DFT results

r2SCAN run on Cs2MgCrH6 (P-3m1, No. 164) finished: theoretical widest gap in the density of states around EF = 0.832 eV, theoretical E_gap (HOMO-LUMO) = 0.612 eV
r2SCAN+D3(BJ) run on Y4Zn3Al (R-3m), (10-10) surface, 4.3 Å film finished: density of states within about 0.2 eV of the Fermi energy = 1.036 states/eV per atom
r2SCAN+SOC run on AlB2-type VB2, Al atom occupying a B lattice site, on 1 of 16 sublattice sites (remark: doubtful: it includes the strain energy of another functional's geometry) finished: energy of substitution = 4.53 eV
PBEsol run on ordered Hf0.875Zr0.125N (P-1, No. 2), neutral N vacancy (site 1 of 4), 32-atom supercell finished: density of states within about 0.4 eV of the Fermi energy = 0.309 states/eV per atom
r2SCAN run on SrCa2As2 (P-3m1, No. 164), Bi atom occupying a Ca lattice site, on 1 of 12 sublattice sites (remark: doubtful: the moment doesn't fit the electron count, so bands are partly filled on this k-mesh) finished: net spin magnetic moment per cell = 0.780 μ_B, maximum spin magnetic moment on a single atom = 0.149 μ_B
PET-OMat-S (machine-learned potential) run on ScZrRh2 (110) surface (Fm-3m, No. 225), film 6.8 angstroms in thickness finished: E_surf = 1.40 J m⁻²
r2SCAN+rVV10 run on HgSb2 (P-3m1, No. 164), neutral N interstitial defect, 27-atom cell, Sb-rich growth conditions (remark: doubtful: it includes the strain energy of another functional's geometry) finished: defect formation enthalpy ΔHf = 1.75 eV
HISS run on Pt2Pd2Ni5 (100) surface (C2/m, No. 12), film 10.4 angstroms in thickness finished: theoretical bandgap = 0.00 eV
MACE-MPA-0 (machine-learned potential) run on Ti2SbTe2 (R-3m, No. 166), free-standing 2D crystal, 1-layer-thick film (remark: doubtful: it includes the strain energy of another functional's geometry) finished: formation enthalpy = -0.56 eV atom⁻¹
PBEsol run on ScTi2Co3 (101) surface (P4/mmm, No. 123), film 11.3 angstroms in thickness finished: density of states within about 0.2 eV of the Fermi energy = 0.822 states/eV per atom, spin polarization ratio near the Fermi energy = 10.90 %, maximum spin magnetic moment on a single atom = 0.593 μ_B
HSE06 run on Sn3Ge2Si7 (Cm), As substituting for Ge (next to 4 Si), 1 in 6 finished: density of states within about 0.4 eV of the Fermi energy = 0.167 states/eV per atom
r2SCAN run on KHBr2 (11-20) surface (P63/mmc, No. 194), film 12.8 angstroms in thickness finished: conduction band minimum below the vacuum level = 1.43 eV